DFT results

formula  case  functional  TS imaginary frequency (lower bound) [cm⁻¹]
α-cristobalite SiO2(101) with 4.9 single silanols per nm²  reaction O-AlH2(NMe3)* + NH3 → O-AlH(NH2)(NMe3)* + H2 (co-reactant's ligand exchange; following O-H* + AlH3(NMe3) → O-AlH2(NMe3)* + H2; the grafted Al is bonded to one O of the surface), 1.63 nm² cell  r2SCAN+rVV10  500